Computed values

formula	system	method	remark	per-cell reduction in infrared intensity I_IR, from peak height as a single-line equivalent [km/mol]
otherwise H-terminated Si(110)	loss peak (mostly the Si-H stretch of SiH bonded to three Si) in the infrared difference spectrum (after less before, reacting groups only, field normal to the surface, 20 cm-1 line width) of the step SiH2Cl2(g) → SiH2Cl* + Cl* (at two bonded surface atoms (bare Ge and bare Ge)), supercell cross-section 1.3 nm²	r²SCAN+rVV10	not checked against measurements; this method's intensities are noisy on Si and Ge, and weak ones by twofold or more; the product may have lower forms	26
hydroxylated monoclinic HfO2(-111), with 2.3 terminal OH and 2.3 bridging OH per nm²	loss peak (mostly the bend of OH bonded to two Hf) in the infrared difference spectrum (after less before, reacting groups only, field normal to the surface, 20 cm-1 line width) of the step O-H* + HfBr4 → O-HfBr3* + HBr, 1.3 nm² cell	r²SCAN+rVV10	not checked against measurements; the product may have lower forms	1.5
amorphous SiO2 with a surface OH density of 4.1 nm⁻²	loss peak (mostly the O-H stretch of OH bonded to Si; the lower in wavenumber of 2 such) in the infrared difference spectrum (after less before, reacting groups only, field normal to the surface, 20 cm-1 line width) of the step O-H* + Si2Cl6 → O-Si(SiCl3)Cl2* + HCl (SiCl3 = trichlorosilyl), supercell cross-section 1.5 nm²	r²SCAN+rVV10	not checked against measurements; one small patch, and a learned potential made the glass; the product may have lower forms	5.3
NH2/NH-terminated β-Si3N4(0001) (6.0 NH2 nm⁻², 6.0 NH nm⁻²)	loss peak (mostly the N-H stretch of weakly hydrogen-bonded NH2 bonded to Hf and Si) in the infrared difference spectrum (after less before, reacting groups only, field normal to the surface, 20 cm-1 line width) of the step N-HfCl3* + NH3 → N-HfCl2(NH2)* + HCl (earlier: HfCl4 binds at N-H and loses Cl as HCl), supercell cross-section 1.5 nm²	r²SCAN+rVV10	not checked against measurements; the product may have lower forms	30
hydroxylated α-Al2O3(0001), with 15.3 bridging OH per nm²	loss peak (mostly the O-H stretch of OH bonded to two Al) in the infrared difference spectrum (after less before, reacting groups only, field normal to the surface, 20 cm-1 line width) of the step O-H* + SiH2Cl2 → O-SiH2Cl* + HCl, 1.4 nm² cell	r²SCAN+rVV10	not checked against measurements; the product may have lower forms	25